Crystal  Symmetry  Case  Method  Remark  Result
β-gallium sesquioxide  No. 12  Li-F pair (Li_Ga–F_O), charge +2, spin 3/2, on the Ga site with 4 O at a mean 1.84 Å and the O site with 4 Ga at a mean 2.01 Å, about Cs symmetry, nucleus: Ga with 6 O at 1.93 to 2.06 Å, 4.4 Å from the atom with the most spin, mean of 2 alike  DD-PBE0 on HSE06 geometries  the ground state is unsure  Voronoi spin population of the atom -0.006 electrons
H atom transfer from adsorbed SiHBr2 to the Si-terminated Mo5Si3(110) surface, leaving SiBr2*  -  -  harmonic transition-state theory on rev-vdW-DF2  this method missed its lab check on barriers  log10(k1/s⁻¹), forward step, T = 200 °C 6.2; log10(k1/s⁻¹), forward step, T = 300 °C 7.5; log10(k1/s⁻¹), forward step, T = 400 °C 8.4; 300 °C reverse rate constant per site at unit coverages, log10(k/s⁻¹) 5.9
cubic yttrium sesquioxide  No. 206  Cu at the Y position, charge -1, spin 1/2, on the Y site with 6 O at a mean 2.28 Å, about C1 symmetry, nucleus: O with 1 Cu at 2.07 Å and 3 Y at 2.28 to 2.37 Å, 2.07 Å from the atom with the most spin, mean of 2 alike  DD-PBE0 on HSE06 geometries  -  Fermi contact hyperfine coupling a_iso of ¹⁷O -32.8 MHz; anisotropic ¹⁷O hyperfine coupling constant b (A∥ = a + 2b) -11.0 MHz; ¹⁷O NQCC -3.21 MHz; Voronoi spin population of the atom 0.061 electrons
tetragonal zirconium trialuminide  No. 139  free-standing (101) slab, 1.22 nm thick,, D023 structure, 25 atomic layers, both faces Al-terminated and cut 0.49 Å above the next Al layer, 300 K, current along [1-1-1]  RPBE on rescaled r²SCAN geometries  not checked against measurements  conductance per unit width in the ballistic limit (Fermi energy shifted by -0.2 eV) 4.41 G₀/nm; conductance per unit width in the ballistic limit (Fermi energy shifted by -0.1 eV) 4.63 G₀/nm; conductance per unit width in the ballistic limit (Fermi energy shifted by +0.1 eV) 4.05 G₀/nm; conductance per unit width in the ballistic limit (Fermi energy shifted by +0.2 eV) 3.93 G₀/nm
gaseous Cu(OAc)2  -  name: bis(acetato)copper  G0W0@ωB97X-D3(BJ)//ωB97X-D3(BJ)  not checked against measurements  ionisation energy of occupied level 7, counted from the highest, degenerate levels grouped 11.9 eV; ionisation energy of occupied level 8, counted from the highest, degenerate levels grouped 11.9 eV; ionisation energy of occupied level 9, counted from the highest, degenerate levels grouped 12.3 eV; ionisation energy of occupied level 10, counted from the highest, degenerate levels grouped 12.4 eV; ionisation energy of occupied level 11, counted from the highest, degenerate levels grouped 12.9 eV; ionisation energy of occupied level 12, counted from the highest, degenerate levels grouped 13.1 eV
amorphous In-Ga-Zn oxide (In:Ga:Zn = 1:2:1)  -  Ga atom (bonded to 4 O; 3.33 Å from the defect) at an O vacancy (charge +2; the missing O was bonded to 2 In, 1 Ga and 1 Zn; nearest metals Ga at 2.1 Å, In at 2.3 Å, Zn at 2.6 Å, In at 3.1 Å and Zn at 3.3 Å)  r2SCAN  such values missed their lab check; a learned potential made the glass  gallium-71 quadrupolar coupling C_Q 14.1 MHz; EFG asymmetry parameter η 0.48
Sn_2 on bare Ge(100)-p(2×2) featuring buckled surface dimers, no passivation  -  lowest form found, unreacted with the surface  PBEsol  the same calculation in r2SCAN+rVV10 missed its lab check  binding energy per atom relative to isolated adatoms (positive = bound) 0.36 eV; binding energy of one atom to the rest of the adsorbed cluster, relative to an isolated adatom (positive if bound) 0.73 eV
tetragonal TiAlN2  No. 141  S interstitial, most stable site, S takes a site of N and pushes that atom out, S next to 3 Al and 3 Ti and 2 N, host N displaced off the lattice sites  r2SCAN  rough, from a coarse k-mesh  trace of the relaxation volume tensor 21.9 Å³
Si-Si bond cleavage in SiH2(SiH3)-SiH3 (a cluster model of silicon) by OH⁻ in aqueous solution  -  6 further explicit waters, etchant at 1 mol/L, associative path  ωB97M-V/SMD//B3LYP-D4  this method missed its lab check; the change with temperature is unreliable  activation free energy at 80 °C (largest rise from the reactants or any earlier minimum) 64.5 kJ mol⁻¹; per-bond log10 TST rate (rate in s⁻¹) for 1 M etchant at T = 80 °C 3.3
baddeleyite-type hafnium(IV) oxide  -  Ta-Lu pair (Ta_Hf–Lu_Hf), in its lowest form at each charge  r2SCAN  not checked against measurements  V_rel (q = 0) 1.3 Å³; rate of change of formation energy with (001) in-plane biaxial tensile strain at charge 0 -19 meV/%; formation energy change per unit tensile strain under [100] uniaxial stress, defect charge 0 -8 meV/%
single Sr atom on free-standing monolayer 1H-MoSe2 with a single Mo vacancy  -  -  r²SCAN+rVV10  this method missed its lab check  depth of the deepest binding site below the free-atom energy (positive if bound) 5.15 eV; energy of the transition state for crossing the sheet, with the free atom as zero -3.50 eV; ΔE at the most stable site vs. bulk Sr -3.17 eV; energy of the penetration transition state referenced to bulk Sr -1.52 eV; ΔE at the most stable site, relative to an adatom on the defect-free sheet -3.69 eV; energy relative to an adatom on the pristine sheet at the transition state for passing through -2.04 eV
non-crystalline GeSe  -  reaction Ge-Se + NH3 → Ge-NH2 + H-Se of one molecule with one Ge-Se bond, at one 2.4 Å bond picked as typical, with the attacked Ge bonded to 2 Se and 2 Ge, and the leaving Se to 2 Ge at an angle of 94° to the bond, with the molecule beside it, before it reacts  r²SCAN+rVV10  a learned potential made the glass; other bonds change too  partial charge of the attacked germanium from Bader analysis 0.51 e; net atomic charge of the leaving Se from Bader analysis -0.63 e; QTAIM charge of the molecule's N atom -1.22 e; Bader charge q(H) of the transferred atom 0.39 e
orthorhombic titanium disilicide  No. 63  C49 structure, axes a < c < b, in tension along [010], other stresses relaxed  r2SCAN  -  true stress σ at a tensile strain of 15% 17.7 GPa; true stress σ at a tensile strain of 17.5% 19.5 GPa; true stress σ at a tensile strain of 20% 21.0 GPa; true stress σ at a tensile strain of 22.5% 21.8 GPa; true stress σ at a tensile strain of 23.8% 22.0 GPa; true stress σ at a tensile strain of 25% 21.8 GPa
cubic boron nitride  No. 216  H-Mg pair (H_i–Mg_B), in its lowest form at each charge  r2SCAN  not checked against measurements  lowest eigenvalue of the elastic dipole tensor in charge state 0 (positive for lattice expansion) 26.2 eV; middle principal value of the elastic dipole tensor Pij at q = 0 (positive = expands the crystal) 32.2 eV; maximum eigenvalue of the elastic dipole tensor Pij for q = 0 (positive = expansive) 32.2 eV
transition structure for formation of Sn(CH3)3Cl and Al(CH3)2Cl via gas-phase ligand exchange of Sn(CH3)2Cl2 with Al(CH3)3  -  singlet path  ωB97X-D3(BJ)  -  absolute value of the imaginary frequency 110 cm-1; sum of Hirshfeld charges on the atoms of the first reactant 0.17 e
gaseous In(NMe2)3  -  name: tris(dimethylamido)indium  G0W0@ωB97X-D3(BJ)//ωB97X-D3(BJ)  not checked against measurements  ionisation energy of occupied level 14, counted from the highest, degenerate levels grouped 23.9 eV; ionisation energy of occupied level 15, counted from the highest, degenerate levels grouped 23.9 eV; ionisation energy of occupied level 16, counted from the highest, degenerate levels grouped 27.1 eV
amorphous SiO2 with 4.1 OH per nm²  -  band of the wag of CH2 bonded to C and N (mixed with the umbrella of CH3 bonded to C; 2 modes per cell) at the reacting site before the step O-H* + (O)2Hf(NEtMe)2* → (O)3Hf(NEtMe)* + HNEtMe (earlier: Hf(NEtMe)4 binds at O-H and loses NEtMe as HNEtMe, then the grafted group loses NEtMe as HNEtMe to another O-H), 1.5 nm² cell  PBEsol  not checked against measurements; one small patch, and a learned potential made the glass  per-cell infrared absorption intensity for light polarized normal to the surface 3.3 km/mol
wurtzite Al0.67Sc0.33N(0001) film sandwiched between two Mo(110) electrodes under short-circuit boundary conditions  -  8 cation planes thick, ordered alloy with zigzag chains of the rarer cation, bcc Mo strained to fit the film, single domain, with Y in place of all the outermost cations at its top interface, polarized toward the top interface, at the interface that the polarization points away from  r²SCAN+rVV10  not checked against measurements; an interface reacted  interlayer spacing between the last cation layer of the film and the first electrode layer 2.55 angstrom; out-of-plane buckling of the electrode's atomic layer adjacent to the film 0.31 angstrom; electrode Bader charge (half nearest the interface) 3.43 e/nm²; mean N Bader charge (outermost N sites of the film) -2.01 e; furthest extent of the film's nitrogen beyond its last cation layer towards the electrode 0.87 angstrom
rutile tin(IV) oxide  No. 136  Rh at the Sn position, in its lowest form at each charge  HSE06  the supercell may bias an open shell's anisotropy; not checked against measurements  minimum principal component of the elastic dipole tensor, charge state +1, Fermi level at the valence band maximum (positive for expansion) -9.7 eV; P2 (principal elastic dipole components ordered P1 ≤ P2 ≤ P3, positive = expansive), q = +1, EF = E_VBM -7.3 eV; highest principal component of the elastic dipole tensor, P_max (charge state +1, Fermi level at the valence band maximum, positive for expansion of the host) -5.7 eV
reaction Co(tmeda)Cl2(g) + 5/3 AlI3(g) → CoAl(s) + 2/3 AlCl3(g) + 1/2 C2H4(g) + 2 HCN(g) + 5/2 I2(g) + 3 CH4(g)  -  tmeda: tetramethylethylenediamine  rev-vdW-DF2  this method missed its lab check, putting depositions too far uphill  electronic energy change of the reaction, ΔE 3.80 eV; ΔG_rxn (200 °C, each gas at 1 bar) -0.89 eV; ΔG_rxn (300 °C, each gas at 1 bar) -1.75 eV; ΔG_rxn (400 °C, each gas at 1 bar) -2.60 eV
clean Ge(001)-2×1  -  reaction SbH3(g) → SbH2* + H* (dissociative adsorption; SbH2 goes to the Ge atom and H to the Sn atom) at the two atoms of one dimer (bare Ge and bare Sn), 2.56 nm² cell  r²SCAN+rVV10  -  d(Sb-Ge) of the new bond, product 2.64 angstrom; d(H-Sn) of the new bond, product 1.72 angstrom
arsenic-vacancy–oxygen complex near the interface of Al2O3-capped cation-terminated In0.5Ga0.5As(001)  -  2.0 Å into the In0.5Ga0.5As from interface 1, the upper cation-terminated (001) face of In0.5Ga0.5As against Al2O3  HSE06  one site in one model  net spin magnetic moment in charge state 0 1 μB; shortest interatomic distance from the O atom to a bonded neighbour, Ga, charge state 0 1.883 angstrom; intrinsic atomic orbital (IAO) partial charge of O in charge state 0 -0.78 e; maximum on-site spin moment from Hirshfeld partitioning, on In, charge state 0 0.32 μB
InP(110) slab, initially bare, with I surface coverage of 8.2 atoms per square nanometre  -  removal of one surface atom as InI3(g), 1.47 nm² cell  r²SCAN+rVV10  not checked against measurements; a rebuilt layer, which a real surface needn't reach; an upper bound  removal energy at the easiest site found, with any ligands taken from the surface 0.88 eV
Hf_Ti-doped TiO2 anatase (I41/amd) at 6.25% Ti-site occupancy (1.8×10^21 cm^-3)  -  periodic array of neutral dopants, at the undoped r2SCAN lattice, site symmetry -42m  r2SCAN  not checked against measurements  mean radius R1 of the first coordination shell of Hf 2.031 angstrom; length of the shortest bond to hafnium 2.004 angstrom; maximum nearest-neighbour distance of Hf 2.086 angstrom; magnitude of the Hf off-centring from the lattice site 0.00 angstrom; average bond length of the replaced host atom before doping 1.951 angstrom